DFT results

Calculations on S at the coincidence interface of W(001) with TiN(001) (most stable site, one solute atom per 0.80 nm², matched at 8:9 surface cells, rotated by 45°, TiN strained by -0.2% and -0.2%) with r²SCAN (remark: an idealized interface, with no sites tried inside the TiN) yield a shortest S-W distance from the solute of 2.47 Å, a shortest S-Ti distance from the solute of 2.62 Å, a shortest S-N distance from the solute of 2.96 Å, a Bader charge of the S solute of -1.14 e and a Voronoi volume of the S solute of 16.0 Å³.